First-principles data

1. excess fluorine atom in a-TiN, single structural model, most stable position, neighboring titanium atoms at 2.06, 2.12 and 2.20 Å, no zero-point correction: r2SCAN (remark: not checked against measurements; a learned potential made the glass) solution energy per atom at the most stable site relative to F2 gas -4.27 eV
2. amorphous In-Ga-Zn oxide (In:Ga:Zn = 4:1:1), O atom (bonded to 3 In and 1 Zn; 3.62 Å from the defect) at an O vacancy holding two H (charge +2; as one H on metal and a hydroxyl; the missing O was bonded to 3 In and 1 Zn; nearest metals Zn at 1.9 Å, In at 2.1 Å, In at 2.2 Å, In at 2.4 Å and In at 3.6 Å): HSE06 on r²SCAN geometries (remark: such values missed their lab check; a learned potential made the glass) C_Q (e²qQ/h) of ¹⁷O -2.87 MHz
3. gaseous CaS⁺, doublet, cation of: calcium monosulfide: ωB97X-D3(BJ) d(Ca–S) 2.433 Å
4. gas-phase ion-pair formation e⁻ + InMe(OiPr) → InMe⁻ + OiPr⁺ (rearranged) + e⁻: CCSD(T)//ωB97X-D3(BJ) (remark: not checked against measurements) thermochemical threshold at 0 K 7.48 eV